DFT results

## AlZn2AgS4 [No. 121]
r2SCAN meta-GGA results
strongest infrared line wavenumber: 431 cm^-1
highest infrared intensity among the vibrational modes: 813 km/mol
ΣI_IR: 2559 km/mol
maximum polar-mode LO frequency ω_LO: 483 cm^-1

## altaite (lead telluride)
r²SCAN+rVV10 and r²SCAN results
strongest infrared line wavenumber: 35 cm^-1
highest infrared intensity among the vibrational modes: 1234 km/mol
ΣI_IR: 1234 km/mol
maximum polar-mode LO frequency ω_LO: 119 cm^-1
observed: zone-centre LO phonon = 114 cm⁻¹ (unscreened LO frequency)

## InZn2PN4 [No. 31]
r2SCAN meta-GGA results
strongest infrared line wavenumber: 832 cm^-1
highest infrared intensity among the vibrational modes: 1464 km/mol
ΣI_IR: 7941 km/mol
maximum polar-mode LO frequency ω_LO: 959 cm^-1

## InMnTeO6 [No. 7]
r²SCAN+U and HSE06 results
strongest infrared line wavenumber: 429 cm^-1
highest infrared intensity among the vibrational modes: 1428 km/mol
ΣI_IR: 7525 km/mol
maximum polar-mode LO frequency ω_LO: 781 cm^-1

## α-NaFeO2-type CeKS2
r²SCAN+rVV10 and HSE06 results
strongest infrared line wavenumber: 180 cm^-1
highest infrared intensity among the vibrational modes: 1159 km/mol
ΣI_IR: 1443 km/mol
maximum polar-mode LO frequency ω_LO: 298 cm^-1

## InGeS3 [No. 162]
r²SCAN+rVV10 and r²SCAN results
strongest infrared line wavenumber: 193 cm^-1
highest infrared intensity among the vibrational modes: 571 km/mol
ΣI_IR: 1554 km/mol
maximum polar-mode LO frequency ω_LO: 415 cm^-1

## W2Ba3O9 [No. 167]
r2SCAN meta-GGA results
strongest infrared line wavenumber: 748 cm^-1
highest infrared intensity among the vibrational modes: 3024 km/mol
ΣI_IR: 9968 km/mol
maximum polar-mode LO frequency ω_LO: 854 cm^-1

## Ga4GeSb2Te [I-42m]
r²SCAN+rVV10 and r²SCAN results
strongest infrared line wavenumber: 220 cm^-1
highest infrared intensity among the vibrational modes: 282 km/mol
ΣI_IR: 921 km/mol
maximum polar-mode LO frequency ω_LO: 278 cm^-1

## FeCr2S4 (iron chromium sulfide) [No. 12]
r²SCAN+U and PBEsol+U results
strongest infrared line wavenumber: 323 cm^-1
highest infrared intensity among the vibrational modes: 601 km/mol
ΣI_IR: 2357 km/mol
maximum polar-mode LO frequency ω_LO: 383 cm^-1

## HfZnN2 [No. 122]
r2SCAN meta-GGA results
strongest infrared line wavenumber: 579 cm^-1
highest infrared intensity among the vibrational modes: 1527 km/mol
ΣI_IR: 4018 km/mol
maximum polar-mode LO frequency ω_LO: 749 cm^-1

## CoSr4SbO8 [No. 65]
r²SCAN+U and HSE06 results
strongest infrared line wavenumber: 359 cm^-1
highest infrared intensity among the vibrational modes: 2255 km/mol
ΣI_IR: 10523 km/mol
maximum polar-mode LO frequency ω_LO: 747 cm^-1

## α-beryllium hydride
r2SCAN meta-GGA results
strongest infrared line wavenumber: 1904 cm^-1
highest infrared intensity among the vibrational modes: 836 km/mol
ΣI_IR: 3059 km/mol
maximum polar-mode LO frequency ω_LO: 2085 cm^-1

## TlV3O12Se2 [No. 173]
r2SCAN meta-GGA results
strongest infrared line wavenumber: 742 cm^-1
highest infrared intensity among the vibrational modes: 7437 km/mol
ΣI_IR: 20797 km/mol
maximum polar-mode LO frequency ω_LO: 970 cm^-1

## WSeS (tungsten sulfoselenide) [No. 164]
r²SCAN+rVV10 and r²SCAN results
strongest infrared line wavenumber: 204 cm^-1
highest infrared intensity among the vibrational modes: 11.0 km/mol
ΣI_IR: 19.5 km/mol
maximum polar-mode LO frequency ω_LO: 420 cm^-1

## WSnCu6Se8 [No. 216]
r2SCAN meta-GGA results
strongest infrared line wavenumber: 223 cm^-1
highest infrared intensity among the vibrational modes: 405 km/mol
ΣI_IR: 916 km/mol
maximum polar-mode LO frequency ω_LO: 288 cm^-1

## Na2Te [Fm-3m]
r²SCAN+rVV10 and r²SCAN results
strongest infrared line wavenumber: 145 cm^-1
highest infrared intensity among the vibrational modes: 333 km/mol
ΣI_IR: 333 km/mol
maximum polar-mode LO frequency ω_LO: 190 cm^-1

## CsV3[BP2O8(OH)2]2·2H2O [No. 12]
r²SCAN+U and HSE06 results
strongest infrared line wavenumber: 3001 cm^-1
highest infrared intensity among the vibrational modes: 7357 km/mol
ΣI_IR: 43869 km/mol
maximum polar-mode LO frequency ω_LO: 3515 cm^-1

## Be3ZnTe4 [No. 215]
r2SCAN meta-GGA results
strongest infrared line wavenumber: 420 cm^-1
highest infrared intensity among the vibrational modes: 2285 km/mol
ΣI_IR: 2719 km/mol
maximum polar-mode LO frequency ω_LO: 498 cm^-1

## SnAg2SrSeS3 [No. 1]
r²SCAN+rVV10 and r²SCAN results
strongest infrared line wavenumber: 352 cm^-1
highest infrared intensity among the vibrational modes: 295 km/mol
ΣI_IR: 1896 km/mol
maximum polar-mode LO frequency ω_LO: 370 cm^-1

## harmunite (calcium ferrite)
r²SCAN+U and HSE06 results
strongest infrared line wavenumber: 293 cm^-1
highest infrared intensity among the vibrational modes: 1907 km/mol
ΣI_IR: 6497 km/mol
maximum polar-mode LO frequency ω_LO: 663 cm^-1

## B2S2O9 [No. 5]
r²SCAN+rVV10 and r²SCAN results
strongest infrared line wavenumber: 851 cm^-1
highest infrared intensity among the vibrational modes: 2206 km/mol
ΣI_IR: 11542 km/mol
maximum polar-mode LO frequency ω_LO: 1456 cm^-1

## Bi2Sr2O2Te3 [No. 12]
r²SCAN+rVV10 and r²SCAN results
strongest infrared line wavenumber: 468 cm^-1
highest infrared intensity among the vibrational modes: 1845 km/mol
ΣI_IR: 5561 km/mol
maximum polar-mode LO frequency ω_LO: 533 cm^-1

## cubic cesium perchlorate
r2SCAN meta-GGA results
strongest infrared line wavenumber: 1101 cm^-1
highest infrared intensity among the vibrational modes: 1759 km/mol
ΣI_IR: 2005 km/mol
maximum polar-mode LO frequency ω_LO: 1152 cm^-1

## TeSe5 [No. 5]
r²SCAN+rVV10 and r²SCAN results
strongest infrared line wavenumber: 131 cm^-1
highest infrared intensity among the vibrational modes: 104 km/mol
ΣI_IR: 325 km/mol
maximum polar-mode LO frequency ω_LO: 231 cm^-1

## VSiF6 [No. 148]
r²SCAN+U and HSE06 results
strongest infrared line wavenumber: 702 cm^-1
highest infrared intensity among the vibrational modes: 1402 km/mol
ΣI_IR: 2883 km/mol
maximum polar-mode LO frequency ω_LO: 855 cm^-1

## PtSrBaO3 [No. 12]
r2SCAN meta-GGA results
strongest infrared line wavenumber: 596 cm^-1
highest infrared intensity among the vibrational modes: 1394 km/mol
ΣI_IR: 4042 km/mol
maximum polar-mode LO frequency ω_LO: 692 cm^-1

## K2Ca(SO4)2·H2O [P21/m]
r2SCAN meta-GGA results
strongest infrared line wavenumber: 3466 cm^-1
highest infrared intensity among the vibrational modes: 2262 km/mol
ΣI_IR: 9785 km/mol
maximum polar-mode LO frequency ω_LO: 3500 cm^-1

## TiCa2O4 [No. 70]
r2SCAN meta-GGA results
strongest infrared line wavenumber: 690 cm^-1
highest infrared intensity among the vibrational modes: 1128 km/mol
ΣI_IR: 5011 km/mol
maximum polar-mode LO frequency ω_LO: 821 cm^-1

## KCa4B3O9 [No. 40]
r2SCAN meta-GGA results
strongest infrared line wavenumber: 1275 cm^-1
highest infrared intensity among the vibrational modes: 2677 km/mol
ΣI_IR: 12023 km/mol
maximum polar-mode LO frequency ω_LO: 1376 cm^-1

## NbSr3NaO6 [No. 167]
r2SCAN meta-GGA results
strongest infrared line wavenumber: 328 cm^-1
highest infrared intensity among the vibrational modes: 2181 km/mol
ΣI_IR: 9685 km/mol
maximum polar-mode LO frequency ω_LO: 653 cm^-1

## In2SiO5 [No. 58]
r2SCAN meta-GGA results
strongest infrared line wavenumber: 867 cm^-1
highest infrared intensity among the vibrational modes: 1036 km/mol
ΣI_IR: 5448 km/mol
maximum polar-mode LO frequency ω_LO: 970 cm^-1

## KNdW2O8 (potassium neodymium tungstate) [No. 12]
r2SCAN meta-GGA results
strongest infrared line wavenumber: 585 cm^-1
highest infrared intensity among the vibrational modes: 2326 km/mol
ΣI_IR: 10292 km/mol
maximum polar-mode LO frequency ω_LO: 954 cm^-1